Simulation summary

Within r²SCAN, C2Pd3 (#162) is found to have a ΔHf of 0.2 eV/atom.